bcc W(110) with an ordered adlayer of one O atom per primitive surface cell (primitive surface mesh) was studied in PBEsol+SOC + Boltzmann transport (remark: the same calculation in r2SCAN missed its lab check; the layer's order was imposed; the layer has no moiré or disorder to scatter from), where its diffuseness 1 - p of electron scattering (share of drift momentum lost, 0 if specular) equals 0.074, its added resistivity times thickness per surface of a thick film (averaged over current directions) equals 1.17 μΩ cm nm, its added resistivity times thickness per surface of a thick film (current along [001]) equals 0.39 μΩ cm nm and its added resistivity times thickness per surface of a thick film (current along [1-10]) equals 2.00 μΩ cm nm. Within LAK + Boltzmann transport with a constant relaxation time, LiSe2Zr [P-3m1] (crystal structure from r2SCAN) (remark: the same calculation in r2SCAN missed its lab check on Hall coefficients for a constant mean free path; the lattice has imaginary phonons at 295 K in one or more functionals; so anisotropic that a polycrystal's value can lie far from the mean) is found to have an ordinary weak-field Hall coefficient at 295 K (negative if electron-like) (field along a) of -0.596 ×10⁻¹⁰ m³/C, an ordinary weak-field Hall coefficient at 295 K (negative if electron-like) (field along c) of -2.76 ×10⁻¹⁰ m³/C and an ordinary weak-field Hall coefficient at 295 K (negative if electron-like) (averaged over directions) of -1.32 ×10⁻¹⁰ m³/C. Within PBEsol on HSE06 geometries, an O vacancy (charge +2; 3.8 Å into the amorphous SiO2 from the interface at the C face (000-1) of 4H-SiC; nearest its centre are O at 2.3 Å, Si at 2.6 Å and O at 2.8 Å) in a stack of SiO2/4H-SiC (polar faces) (remark: atoms' shifts narrowly missed their lab check; one small model of the interface; atoms move off their sites) is found to have an initial-state Si 2p binding-energy shift caused by the defect (one atom 3.5 Å from the defect's centre) of 1.13 eV, an initial-state Si 2p binding-energy shift caused by the defect (one atom 3.6 Å from the defect's centre) of 1.04 eV, an initial-state Si 2p binding-energy shift caused by the defect (one atom 3.8 Å from the defect's centre) of 0.99 eV, an initial-state Si 2p binding-energy shift caused by the defect (one atom 3.9 Å from the defect's centre) of 0.72 eV and an initial-state O 1s binding-energy shift caused by the defect (one atom 3.9 Å from the defect's centre) of 1.06 eV. Slip by 1/2[110] on (001) in AlN [F-43m] (between atomic planes 1.09 Å apart) was studied in r2SCAN (remark: not checked against measurements), where its unstable stacking fault energy (also relaxed sideways) equals 5119 mJ/m² and its fraction of the slip at the energy's maximum (also relaxed sideways) equals 0.5. MgO [Fm-3m] (under (111)[11-2] shear, all other stress components relaxed) was studied in r2SCAN, where its lowest phonon frequency (over a small supercell's wavevectors without the translations, negative if imaginary, at 14% shear strain) equals 5.75 THz and its lowest phonon frequency (over a small supercell's wavevectors without the translations, negative if imaginary, at 17.5% shear strain) equals 4.59 THz. A Zn atom (bonded to 4 O at 1.86 to 2.05 Å) in amorphous multicomponent oxide with In, Ga and Zn cations in a mole ratio of 3:1:2 (pristine structure from quench run 3) was studied in r2SCAN (remark: such values missed their lab check; a learned potential made the glass), where its quadrupole coupling C_Q of ⁶⁷Zn equals -26.3 MHz and its field-gradient asymmetry η equals 0.83. Within HSE06 on r²SCAN geometries, an O atom (bonded to 1 In and 2 Ga at 1.83 to 2.12 Å) in amorphous multicomponent oxide with In, Ga and Zn cations in a mole ratio of 2:2:1 (pristine structure from quench run 4) (remark: such values missed their lab check; a learned potential made the glass) is found to have a quadrupole coupling C_Q of ¹⁷O of 5.05 MHz. Within r²SCAN+rVV10, Al-substituted Pbca Hf0.5Zr0.5O2 (6.25% of cation sites) carrying both compensating (1.56%) and uncompensated (3.12%) vacancies on the O sublattice (fully relaxed, single Hf15Zr15Al2O61 SQS) is found to have an effective coordination number of Al of 4.9, a mean bond length of Al of 1.903 Å, an effective coordination number of Hf of 6.7, a mean bond length of Hf of 2.126 Å, an effective coordination number of Zr of 6.2 and a mean bond length of Zr of 2.139 Å. W at the Σ13 (510)[001] symmetric tilt grain boundary in bcc Mo (one Mo atom replaced by solute per 0.76 nm² of GB, 1.6 Å from the boundary plane) was studied in r2SCAN (remark: this method missed its lab check), where its segregation energy from a substitutional site in bulk Mo (negative if bound) equals 0.03 eV. A Ga atom (bonded to 4 O at 1.83 to 1.89 Å) (the higher in coupling of 2 such) in In-Ga-O in the amorphous phase (In:Ga at. ratio 1:2) (pristine structure from quench run 1) was studied in r2SCAN (remark: such values missed their lab check; a learned potential made the glass), where its quadrupole coupling C_Q of ⁷¹Ga equals 21.2 MHz and its field-gradient asymmetry η equals 0.38. Within r²SCAN+rVV10//rev-vdW-DF2, the reaction SiH3OC(CH3)(CHC(CH3)(O))* → SiH2OC(CH3)(CHC(CH3)(O))* + H* on Si-terminated NiSi2(111) (remark: not checked against measurements; a lower, chelated state may have been missed) is found to have a reaction energy (each species adsorbed separately) of -0.82 eV. Within PBEsol + non-self-consistent spin-orbit coupling on rescaled r²SCAN geometries, an unsupported nanowire of diameter 0.77 nm with its axis along [001], made of Si2W [I4/mmm] (27-atom W9Si18 repeat unit) (remark: run without spin, though it may be magnetic) is found to have a density of states at the Fermi level of 0.754 states/(eV atom). Within CCSD(T)//ωB97X-D3(BJ), LaOBr → LaO + Br (gas phase) (remark: not checked against measurements) is found to have a bond dissociation energy at 0 K of 4.19 eV. the fragmentation of adsorbed SiClOH into OH and SiCl adspecies on Si-terminated Mo3Si(110) was studied in harmonic transition-state theory on RPBE//rev-vdW-DF2, where its log10 of the forward rate constant in s⁻¹ (200 °C) equals 9.5, its log10 of the forward rate constant in s⁻¹ (300 °C) equals 10.1, its log10 of the forward rate constant in s⁻¹ (400 °C) equals 10.6 and its log10 of the backward rate constant in s⁻¹ (300 °C, per site at unit coverages) equals 9.4. CHNH2 on Si-terminated HfSi(210) (b < c < a setting) was studied in rev-vdW-DF2, where its shortest bond from adsorbate C to surface Si equals 1.90 Å, its shortest bond from adsorbate C to surface Hf equals 2.40 Å, its shortest bond from adsorbate N to surface Hf equals 2.27 Å, its C-H bond length within the adsorbate equals 1.11 Å, its C-N bond length within the adsorbate equals 1.47 Å and its N-H bond length within the adsorbate equals 1.02 Å. Within r2SCAN, cleavage on the (100) plane of HfN [Fm-3m] (cut between atomic planes 2.26 Å apart, with Hf and N outermost on both sides) is found to have a rigid separation energy (at a rigid opening of 1.4 Å) of 2.988 J/m², a rigid separation energy (at a rigid opening of 1.9 Å) of 3.201 J/m², a rigid separation energy (at a rigid opening of 2.6 Å) of 3.390 J/m², a rigid separation energy (at a rigid opening of 3.6 Å) of 3.596 J/m² and a rigid separation energy (rigidly separated, far apart) of 3.855 J/m². Within LAK on r²SCAN geometries, an O atom (bonded to 1 In and 2 Ga; 3.53 Å from the defect) at an O vacancy holding one H (charge -1; as H on metal; the missing O was bonded to 2 Ga and 1 Zn; nearest metals Zn at 1.5 Å, Ga at 1.7 Å, Ga at 2.1 Å, In at 3.3 Å and In at 3.8 Å) in low-density amorphous InGaZnO4 (5.24 g/cm³) (remark: such values missed their lab check; a learned potential made the glass; metals trap two of the electrons, and in HSE06 such forms are almost never as stable as charge +1) is found to have a quadrupole coupling C_Q of ¹⁷O of 5.49 MHz. Within r²SCAN+rVV10//rev-vdW-DF2, CHCHCHCHCCCHCH adsorbed on Si-terminated IrSi(011) (axes b < a < c) (remark: the same calculation in rev-vdW-DF2 missed its lab check) is found to have a formation energy (against CH4(g) and H2(g)) of 10.03 eV. Within HSE06 ΔSCF on r²SCAN+rVV10 geometries, a C atom (bonded to 3 H and Si; one of 3 alike) of intact adsorbed SiHMe3 on OH-terminated m-HfO2(-111) (terminal OH: 2.3 nm⁻², bridging OH: 2.3 nm⁻²) (surface coverage 0.76 nm⁻²) (remark: its lab check passed, but had no case like this) is found to have a core-level C 1s binding energy (from the vacuum level of the adsorbate-free surface, calibrated to one measured line) of 289.62 eV. a-Al2O3/a-SiO2 interface with a nearby oxygen vacancy (5.2 Å into the amorphous Al2O3 from interface 1, total charge +1, reaction: H in the O vacancy → the vacancy + H on a nearby anion) was studied in HISS (remark: one path at one site in one model; not checked against measurements), where its forward barrier equals 3.45 eV. Within HSE06-D3(BJ)//r²SCAN+rVV10 with a ωB97M-V cluster correction, the reaction SiCl4(g) → SiCl3* + Cl* (dissociative adsorption) at the two atoms of one dimer (bare Si and bare Si) on otherwise H-covered Si(001)-2×1 (2.36 nm² cell) (remark: not checked against measurements) is found to have an adsorption energy before reaction (negative if bound) of -0.51 eV and a reaction energy (from the separated reactants to the product) of -2.76 eV. Within r2SCAN, an O atom (of a hydroxyl; neighbours Ga at 2.13 Å (which has 5 O), In at 2.24 Å (5 O), In at 2.36 Å (6 O), In at 2.57 Å (6 O); H at 1.011 Å; 1.01 Å from the defect) at interstitial H (charge -1; as a hydroxyl; nearest metals Ga at 2.5 Å, In at 2.6 Å, In at 2.8 Å, In at 2.9 Å and In at 3.0 Å) in In-Ga-O in the amorphous phase (In:Ga at. ratio 1:1) (remark: such values missed their lab check; a learned potential made the glass; metals trap two of the electrons, and in HSE06 such forms are almost never as stable as charge +1; includes a lasting rearrangement of the glass) is found to have a quadrupole coupling C_Q of ¹⁷O of -4.19 MHz and a field-gradient asymmetry η of 0.63. Within PBE0-D3(BJ)//ωB97X-D3(BJ), the gas-phase bond cleavage of CHF=CF giving C2HF + F (parent molecule: 1,2-difluorovinyl radical) (remark: not checked against measurements) is found to have a bond dissociation energy at 0 K of 2.57 eV. Within r²SCAN with a full core hole, an O atom (of a hydroxyl; neighbours Zn at 2.02 Å (which has 4 O), Zn at 2.09 Å (5 O), In at 2.17 Å (6 O); H at 0.996 Å; 1.0 Å from the defect) at interstitial H (charge +1; as a hydroxyl; nearest metals Zn at 2.4 Å, In at 2.6 Å, Zn at 2.6 Å, Ga at 2.7 Å and In at 2.8 Å) in amorphous multicomponent oxide with In, Ga and Zn cations in a mole ratio of 2:1:1 (1 eV line broadening, absolute energy scale set by the measured peak of ZnO) (remark: not checked against measurements; a learned potential made the glass; includes a lasting rearrangement of the glass) is found to have a peak cross-section of the O K-edge absorption (1st of 3 peaks) of 0.88 Mb, a peak cross-section of the O K-edge absorption (2nd of 3 peaks) of 1.40 Mb and a peak cross-section of the O K-edge absorption (3rd of 3 peaks) of 0.63 Mb. an isolated system of one neutral cadmium atom and one neutral antimony atom (lowest electronic state found, head-on collision, vs. center-of-mass energy) was studied in scalar-relativistic Hartree-Fock (remark: not checked against measurements), where its distance of closest approach (at 1000 eV) equals 0.727 Å and its distance of closest approach (at 3000 eV) equals 0.525 Å. COOH* on CO-precovered Rh(111), 9.9 CO nm⁻² (slab cell with a surface area of 1.01 nm²) was studied in RPBE//rev-vdW-DF2 (remark: the same calculation in rev-vdW-DF2 missed its lab check on clean surfaces), where its formation energy (against H2O(g), CH4(g) and H2(g)) equals 3.21 eV and its change in adsorption energy from the clean surface (positive if weaker) equals 1.20 eV. Within r²SCAN + transition-state theory, vacant O site in amorphous In–Ga–Zn oxide (In:Ga:Zn = 2:3:1) (sample #5, 174 atoms) (remark: a learned potential made the glass; not checked against measurements) is found to have a log10 of the defect's diffusivity in cm²/s (at 100 °C, Fermi level at the conduction band minimum, with trapping at charge 0) of -19.9, a log10 of the defect's diffusivity in cm²/s (at 200 °C, Fermi level at the conduction band minimum, with trapping at charge 0) of -16.1, a log10 of the defect's diffusivity in cm²/s (at 300 °C, Fermi level at the conduction band minimum, with trapping at charge 0) of -13.6 and a log10 of the defect's diffusivity in cm²/s (at 400 °C, Fermi level at the conduction band minimum, with trapping at charge 0) of -11.9. Within r²SCAN-D4//ωB97X-D3(BJ), the gas-phase dissociation Ir(hfac)(cod) → Ir(cod) + hfac (cod: 1,5-cyclooctadiene, hfac: hexafluoroacetylacetonato) (remark: not checked against measurements) is found to have a bond dissociation energy at 0 K of 5.49 eV. MeOH adsorbed on a free monolayer of WSe2 (intact molecule, surface coverage 0.66 nm^-2) was studied in r²SCAN+rVV10, where its shortest nonbonded distance from adsorbate O to surface Se equals 3.33 Å, its largest change in C-H bond length on adsorption equals 0.002 Å, its largest change in C-O bond length on adsorption equals 0.001 Å and its largest change in O-H bond length on adsorption equals 0.001 Å. the reaction CH3C(N)N* → CH3CN* + N* on Al/Co-terminated CoAl(110) was studied in RPBE//rev-vdW-DF2, where its activation barrier from the adsorbed reactant equals 1.25 eV. dissociative electron capture by gaseous Si2HCl5 to give SiCl3SiHCl⁻ and atomic chlorine (parent molecule: pentachlorodisilane) was studied in ωB97M-V//ωB97X-D3(BJ) (remark: not checked against measurements), where its thermochemical threshold energy at 0 K equals 1.67 eV. the reaction Ru(MeCp)2* → Ru(cyclo[C(CH2)CHCHCHCH])(MeCp)* + H* on Ru(0001) was studied in optB88-vdW//rev-vdW-DF2 (remark: this method puts whole depositions too far uphill), where its reaction energy (each species adsorbed separately) equals -1.80 eV.